HSE06 predicts that monoclinic BiCuCl4 (P21/c) has a calculated band gap of 3.2 eV.
HSE06 predicts that monoclinic Zn10Ti19O48 (C2) has a calculated band gap of 3.0 eV.
r2SCAN+U predicts that V2Si4O13 (C2) has a calculated band gap of 1.5 eV.
HSE06 gives monoclinic CdAlSiP3 (P21) a calculated band gap of 2.4 eV.
HSE06 gives rhombohedral Ga2SnGeTe2 (R3m) a calculated band gap of 0.7 eV.
r2SCAN0 predicts that triclinic Er8MnAl7O24 (P-1) (remark: 4f levels left out) has a calculated band gap of 4.4 eV.
r2SCAN gives cubic CaNiSb (F-43m) a calculated band gap of 0.0 eV.
HSE06+D3 predicts that monoclinic NaMo2O4F5 (C2) has a calculated band gap of 5.2 eV.